With r2SCAN on HSE06 geometries, we obtain for mercury incorporated on the silicon sublattice in beta-Si3N4 (q = +1, S = 3/2, approximately C1 symmetry) (remark: the ground state is unsure) a total mercury spin population of 0.16 electrons, a total nitrogen spin population of 2.85 electrons and a total silicon spin population of -0.02 electrons.